Simulation summary

Crystal  Space group  System  Theory  Remark  Result
Ru  P6₃/mmc  ordered alloy with copper at a site fraction x = 1/16 on the ruthenium sublattice, neutral Ru15Cu cell of symmetry P-6m2, in tension along [0001], other stresses relaxed  DFT (r2SCAN)  run without spin, though a magnetic state lies lower at the highest stress  strain perpendicular to both the pulling direction and [21̄1̄0] at 1% axial extension -0.2 %; strain perpendicular to both the pulling direction and [21̄1̄0] at 2.5% axial extension -0.6 %; strain perpendicular to both the pulling direction and [21̄1̄0] at 5% axial extension -1.1 %; strain perpendicular to both the pulling direction and [21̄1̄0] at 7.5% axial extension -1.5 %; strain perpendicular to both the pulling direction and [21̄1̄0] at 8.8% axial extension -1.7 %; strain perpendicular to both the pulling direction and [21̄1̄0] at 10% axial extension -2.0 %
(1̄11) crystal plane of beta-phase ZrF₄, as a surface  -  ligand transfer F* + AlH(CH3)2 → H* + AlF(CH3)2, which hands H to a top Zr atom (originally bonded to 6 F), 1.80 nm² cell  HSE06-D3(BJ)//r2SCAN+rVV10  r2SCAN+rVV10 missed its lab check on barriers; a higher saddle may lie on the way; a lower path may exist  activation barrier relative to the adsorbed state 0.53 eV; transition-state energy relative to the separated reactants -1.03 eV; energy barrier of the back reaction from the adsorbed products 0.11 eV; maximum energy climb along the path through desorption, from any state to a later one 2.08 eV
gas-phase reaction Ti(nPr)(OMe)3 → Ti(OMe)3 + nPr  -  -  a collision-limit estimate on ωB97M(2)//PBE0-D3(BJ)  not checked against measurements  log10(k∞,max/s⁻¹) at 200 °C -4.7; log10(k∞,max/s⁻¹) at 300 °C -0.3; log10(k∞,max/s⁻¹) at 400 °C 2.8
C-doped AlSb (F-43m, 6.25% of Sb sites substituted, 1.1×10²¹ cm⁻³)  -  periodic array of neutral dopants, at the undoped r2SCAN+rVV10 lattice, no spin-orbit coupling  LAK on r2SCAN geometries  the same calculation in HSE06 missed its lab check  calculated Δ(EC − EV) of the pristine host with the same density p of jellium-compensated holes 0.028 eV; optical effective mass for the same hole doping modelled by a uniform neutralising background instead of dopants 0.449 mₑ; ħω_p (unscreened, undoped host with jellium background, equal hole density) 1.81 eV
a-InGaZnO (In:Ga:Zn = 5:1:3)  -  hydroxyl's O at interstitial H (charge +1)  HSE06 ΔSCF on r2SCAN geometries  a learned potential made the glass; without the cell's charged background, about 0.2 eV higher per unit of positive charge; some sites aren't minima in HSE06; some sites include a lasting rearrangement of the glass  O 1s XPS binding-energy shift from the element's mean in the defect-free film (25-site average) 1.43 eV; shift in O 1s core-electron binding energy (ΔCEBE) from the O average of the film without defects, minimum of 25 sites 0.68 eV; O 1s BE shift vs. the defect-free film's O mean (highest of 25 sites) 2.08 eV; ΔBE(O 1s) vs. the defect-free film's O mean, avg. of the 8 sites bonded to 2 In + 1 Zn 1.40 eV; average O 1s binding energy shift of the 7 O atoms coordinated by 3 In, with respect to the O average in the defect-free film 1.35 eV
hydroxylated m-HfO₂(1̄11) (2.3 terminal OH and 2.3 μ-OH per nm²)  -  band of the antisymmetric deformation of CH3 bonded to In (4 modes per cell) at the reacting site after the step O-H* + InMe3 → O-InMe2* + CH4, 1.3 nm² cell  r2SCAN+rVV10  such values missed their lab check in r2SCAN+rVV10; noisy force constants; the product may have lower forms  intensity-weighted harmonic frequency ΣI_iω_i/ΣI_i 1437 cm^-1; harmonic frequency with H replaced by D 1040 cm^-1
a single Ti adatom on Pt(100)  -  -  transition-state theory on RPBE with r2SCAN+rVV10's prefactor  the same calculation in r2SCAN+rVV10 missed its lab check on barriers; the adatom is metastable, as it's lower once it enters or rearranges the surface  k_hop per path along the easiest direction (T = 25 °C) 2.4e-10 s⁻¹; k_hop per path along the easiest direction (T = 100 °C) 6.9e-06 s⁻¹; k_hop per path along the easiest direction (T = 250 °C) 0.85 s⁻¹; k_hop per path along the easiest direction (T = 400 °C) 570 s⁻¹
Si2CN4  Aea2  Hf on C's site  DD-RSH-CAM  this charge state isn't settled  nearest-neighbour Hf–N distance, charge state -2 1.89 Å; hafnium displacement from the lattice site in the -2 charge state 1.71 Å; nearest-neighbour Hf–N distance, charge state -4 1.90 Å; hafnium displacement from the lattice site in the -4 charge state 1.25 Å
polar Pca2₁ Hf₀.₅Zr₀.₅O₂ containing Ho on 6.25% of cation sites together with compensating O-site vacancies on 1.56% of O sites  -  stress-free, one quasi-random Hf15Zr15Ho2O63 cell, lowest unconstrained path found for polarization reversal in 32 formula units  r2SCAN+rVV10  not checked against measurements  barrier height for polarization switching 41.0 meV per formula unit
monoclinic ZrO₂  -  Sr_Zr–C_O pair, charge +1, spin 1/2, on the O site with 3 Zr at a mean 2.09 Å, about C1 symmetry, nucleus: Zr with 6 O at 2.00 to 2.30 Å and 1 C at 2.43 Å, 2.43 Å from the atom with the most spin  PBEsol on HSE06 geometries  this charge is never the stable one; the isotropic part lacks core polarization  ⁹¹Zr dipolar hyperfine term T (A∥ = a_iso + 2T) -5.50 MHz
α-quartz SiO₂  -  Cuᵢ–C_O pair, net spin 1 μB at charge -2 and 0 μB at charge -3, in a metastable form at charge -2  HISS  one charge is never the lowest (negative U); an unsure charge correction  ΔQ (-2/-3) 1.86 amu^½ Å; largest atomic displacement between the -2 and -3 charge states 0.11 Å
pristine MgO(100)  -  ordered monolayer of the amine C12H27N (R-NH2 → RNH2*, R = dodecyl)  rev-vdW-DF2  not checked against measurements; a small difference, which magnifies errors  incremental reaction energy per added molecule (3.25 → 3.79 nm⁻², negative if exothermic) -1.7 eV; incremental reaction energy per added molecule (3.79 → 4.55 nm⁻², negative if exothermic) -1.6 eV
H transfer from adsorbed CH₃CH₂I to the surface, leaving adsorbed CH₂CH₂I, on Rh(111) already bearing 1.9 MeCp ligands per square nanometer  -  1.57 nm² cell  RPBE//rev-vdW-DF2  only an estimate, as no saddle converged; a reactant or product has no intact minimum; the clean surface's cell may differ in width; further bonds break past the saddle  change in transition-state energy from the clean surface, with both energies relative to the gas 1.51 eV
bare Si(111) reconstructed 2×2 with adatoms and rest atoms  -  Br atom (bonded to Si of the surface) of reacted HBr (split into Br (on Si) and H (on Si)), coverage 0.65 per nm²  r2SCAN ΔSCF on r2SCAN+rVV10 geometries  its lab check passed, but had no case like this; the real surface's full reconstruction is left out; other products may be lower  binding energy Eb of the bromine 3d5/2 level with respect to the vacuum level of the surface without adsorbates (calibrated to one measured line) 73.90 eV
amorphous SiOCN with 11% H (modelled as Si40O40N18C10H14)  -  reaction Si-C + HCl → Si-Cl + H-C of one molecule with one Si-C bond, at the bond with the lowest transition state found  r2SCAN on r2SCAN+rVV10 geometries  barely checked against measurements; the glass is a bond-switching model; probably about 0.2 eV too low, to judge by coupled cluster on molecules; a higher saddle may lie on the way  transition-state energy above the molecule's lowest state beside the bond 0.55 eV
bare Cu(100)  -  ordered monolayer of the thiol C6H5F9S (R-SH → RS* + ½ H2, R = 1H,1H,2H,2H-perfluorohexyl), 2.25 molecules per nm², 1 per cell  BEEF-vdW on rev-vdW-DF2 geometries  not checked against measurements  substrate work function before coating 4.73 eV
a-InGaZnO (In:Ga:Zn = 3:1:1)  -  In atom (bonded to 5 O at 2.06 to 2.28 Å), defect-free, quenched sample 6  r2SCAN with semicore states  such values missed their lab check, which had only other elements; a learned potential made the glass  C_Q(¹¹⁵In) -328 MHz
gas-phase reaction GeF(hmds) + e⁻ → GeF⁻ + hmds  -  hmds: bis(trimethylsilyl)amido  ωB97M-V//ωB97X-D3(BJ)  not checked against measurements  thermodynamic threshold (T = 0 K) 3.13 eV
Be-doped 4H-SiC (P6₃mc, 1.56% of C sites substituted, 7.6×10²⁰ cm⁻³)  -  periodic array of neutral dopants, site beside 4 Si (quasi-cubic), at the undoped r2SCAN lattice, a competing form, moved to the site beside 4 Si (hexagonal), site symmetry 3m  DFT (r2SCAN)  not checked against measurements  energy referenced to the most stable defect geometry with local symmetry 3m 0.02 eV; avg. NN bond length at the Be atom 2.043 Å; shortest bond length around Be 1.990 Å; max. Be NN distance 2.061 Å; distance of Be from the ideal lattice position 0.07 Å; magnetic moment per dopant atom 2 μ_B
O-doped 3C-SiC (F-43m) with 3.12% of the C sites substituted (1.5×10²¹ cm⁻³)  -  periodic array of neutral dopants, at the undoped r2SCAN lattice, site symmetry 3m  DFT (r2SCAN)  the same calculation in HSE06 missed its lab check; another form is close in energy, and other methods may prefer it  SOC-induced change in the optical effective mass (undoped host, rigid-band approximation, same electron concentration) 0.0 %
a shorted capacitor of tetragonal (P4mm) BaTiO3 (001) between Pt(001) electrodes  -  17 cation planes thick, ending in BaO, fcc Pt strained to fit the film, abrupt single-domain model, with Pb in place of all the outermost cations at its top interface, polarized toward the top interface, planes counted from the interface that the polarization points away from  r2SCAN+rVV10  not checked against measurements  out-of-plane polar cation–anion displacement in cation layer 13 0.12 Å; out-of-plane polar cation–anion displacement in cation layer 14 0.14 Å; out-of-plane polar cation–anion displacement in cation layer 15 0.12 Å; out-of-plane polar cation–anion displacement in cation layer 16 0.17 Å; out-of-plane polar cation–anion displacement in cation layer 17 -0.04 Å
cubic BAs  -  Be_B–As_B pair, in its lowest form at each charge  DD-r2SCAN  not checked against measurements  lowest eigenvalue of the elastic dipole tensor in charge state 0 (positive for lattice expansion) 17.6 eV; P2 (q = 0), elastic dipole tensor eigenvalue with P1 ≤ P2 ≤ P3 (positive for expansion) 22.2 eV; maximum eigenvalue of the elastic dipole tensor Pij for q = 0 (positive = expansive) 22.2 eV
amorphous In-Ga-Zn oxide (In:Ga:Zn = 1:4:1)  -  O atom (bonded to 1 In and 2 Ga; 2.35 Å from the defect) at interstitial H (charge -1; as a hydroxyl; nearest metals In at 2.4 Å, Ga at 2.5 Å, Ga at 2.7 Å, In at 2.8 Å and In at 2.8 Å)  HSE06 on r2SCAN geometries  such values missed their lab check; a learned potential made the glass; metals trap two of the electrons, and in HSE06 such forms are almost never as stable as charge +1; includes a lasting rearrangement of the glass  ¹⁷O NMR quadrupolar coupling parameter C_Q 5.05 MHz
MoO₂Cl₂* → MoOCl₂* + O* on H-precovered, Si-terminated tetragonal MoSi₂(112) (7.3 H/nm²)  -  1.24 nm² cell  harmonic transition-state theory on optB88-vdW//rev-vdW-DF2  the same calculation in rev-vdW-DF2 missed its lab check on clean surfaces' barriers; the surface itself rearranges; the layer rearranges into a higher form than its reference, and a lower one may exist; may be too fast, as any rise to the separated fragments isn't counted  log10 of the reactive uptake coefficient at 300 °C, excluding site blocking by the layer 0.0